First-principles data

- RuN2 (Pnnm): r2SCAN DOS within ~0.4 eV of EF 0.437 states/eV per atom, VRH shear modulus G 179.5 GPa, Hill Young's modulus EH 451.4 GPa, νH 0.257, polycrystalline longitudinal sound velocity 8.309 km/s, transverse acoustic velocity vT in polycrystalline form 4.749 km/s